Computed values

Cd₃Au₄Nb₂ (#164), on the lattice of Zr2Au4Cd3 by r2SCAN => C33 111.8 GPa, C44 24.29 GPa, Poisson's ratio from the Hill-averaged bulk and shear moduli 0.376, polycrystalline longitudinal elastic wave velocity vl 3.238 km s⁻¹, transverse acoustic velocity vT in polycrystalline form 1.443 km s⁻¹, Debye temperature from elastic constants 180.5 K
CuGeSbSe (R3m) by MACE-MPA-0 (machine-learned potential) (remark: without LO-TO splitting) => highest phonon wavenumber at q = 0 (without LO–TO splitting) 241 cm-1
Pd₅Ti₃ (#123), at 15 GPa by vdW-DF3-opt1 => calculated Eg 0.00 eV
HfNb4CN4 (R3m) by PBEsol+DMFT => largest screened d-shell local moment in the paramagnetic phase 0.071 Bohr magnetons, largest unscreened (instantaneous) d-shell local moment 1.637 Bohr magnetons, m*/m_band 1.084
CuAgCa₂S₂F₂ (#115), on the lattice of Sr2AgCuS2F2 by optB88-vdW => hole effective mass (harmonic mean over directions) 0.976 mₑ
Zr₄HfInN₄ (#8) by PBEsol => cell volume per atom 14.3 Å³/atom
AlCuMg₂Te₄ (#121) by r2SCAN (remark: without LO-TO splitting) => highest phonon wavenumber at q = 0 (without LO–TO splitting) 304 cm-1
W3MoO12 (Pmm2), at 4 GPa by HSE06@PBE => calculated smallest direct gap 2.018 eV